DFT results

With r2SCAN+rVV10, we obtain for a rearranged form of bare C54-TiSi2(001), after adsorbing 7.7 Cl per nm² (1.57 nm² cell) (remark: a rebuilt layer, which a real surface needn't reach; from a provisional projection) a mean Cl-Ti ICOHP (added Cl bonded to 1 Si and 1 Ti) of -2.22 eV, a mean Cl-Ti bond order ICOBI (added Cl bonded to 1 Si and 1 Ti) of 0.40, a mean Cl-Si ICOHP (added Cl bonded to 1 Si and 1 Ti) of -3.71 eV and a mean Cl-Si bond order ICOBI (added Cl bonded to 1 Si and 1 Ti) of 0.49.

With r2SCAN+rVV10, we obtain for HCl-covered rutile TiO2(110) (7.8 HCl/nm², initially bare) (1.15 nm² supercell) (remark: a rebuilt layer, which a real surface needn't reach; from a provisional projection; sensitive to the slab's thickness) a mean ICOHP for Cl-Ti pairs where the added Cl binds to 1 Ti of -4.08 eV and an average covalent bond order ICOBI between Cl and Ti for newly added Cl bonded to 1 Ti of 0.82.

Calculations on initially bare TiN(100) with 1.4 N per nm² removed and 3 Cl put in place of each (0.71 nm² supercell) with r2SCAN+rVV10 (remark: from a provisional projection) yield a mean ICOHP for Cl-Ti pairs where the added Cl binds to 1 Ti of -4.37 eV and an average covalent bond order ICOBI between Cl and Ti for newly added Cl bonded to 1 Ti of 0.83.